{"compound": "Fe₂BaGeN₂", "space_group": "No. 11", "method": "r2SCAN", "remark": "elastically unstable", "calculated density [g/cm^3]": 5.24}